Computed values

AM05 predicts that 1T-titanium disulfide (+2% strain along [11-20], no Poisson relaxation) has an average DOS within approximately ±0.2 eV of the Fermi level of 0.149 states/eV per atom.

HISS gives the Sr-Ir-Cu compound Sr2Ir3Cu (space group R-3m, No. 166) an average DOS within approximately ±0.2 eV of the Fermi level of 0.663 states/eV per atom.

HSE predicts that the Nb-Ir-Co compound NbIrCo (space group P63/mmc, No. 194) (+3.6% strain along [11-20], no Poisson relaxation) has an average DOS within approximately ±0.2 eV of the Fermi level of 0.531 states/eV per atom, an E_strain of 25.62 meV/atom and a uniaxial stress (tension positive) of 16.11 GPa.

r²SCAN+SOC predicts that the tin germanide SnGe3 (space group R-3m, No. 166) (uniaxially strained by +3% along [11-20]) has an average DOS within approximately ±0.2 eV of the Fermi level of 0.040 states/eV per atom.